DFT results

At the r2SCAN meta-GGA level, InGa2Al3N6 (space group Cm) (+1% axial strain in the [001] direction) shows a hole eff. mass (directional harmonic avg.) of 0.743 mₑ, an elastic strain energy of 1.195 meV atom⁻¹ and an applied uniaxial stress (σ > 0 for tension) of 3.368 GPa.
According to rVV10, NiGeSe2 (space group P4mm) (on the lattice of PbGeSe2) has a net magnetization of 0.27 μB per atom.
According to r²SCAN+rVV10, ordered Sn1.5Si0.5C (space group P3m1) (-2.4% equibiaxial strain in (0001)) has a lattice parameter along the a axis of 3.172 angstrom, a lattice parameter c of 12.28 angstrom, a ρ_calc of 6.336 g/cm^3, a mean nearest-neighbor separation of 2.113 angstrom, a smallest first-neighbour distance of carbon of 1.480 angstrom and a distance from carbon to the furthest atom in its first coordination sphere of 1.480 angstrom.
At the DFT (PBE) level, Pb2ZrTiO6 (space group Pmm2) (+2% (010) biaxial strain, out-of-plane dimension fixed) shows a mean nearest-neighbor separation of 2.039 angstrom, a smallest first-neighbour distance of lead of 2.463 angstrom and a distance from lead to the furthest atom in its first coordination sphere of 2.980 angstrom.